Simulation summary

formula & symmetry & system & method & volume [Å³ per atom] \\
\hline
cadmium zinc oxide (Cd$_2$ZnO$_3$) & Cc & external pressure of 2.5 GPa & r²SCAN & 14 \\
BaSr$_2$CoSi$_2$O$_8$ & P$\bar{3}$m1 & - & r²SCAN & 13 \\
CoAlRuCu intermetallic & I4/mmm & - & HSE & 13 \\
Si$_2$CGe & P$\bar{4}$m2 & uniaxial [100] strain of -1% & HSE & 15 \\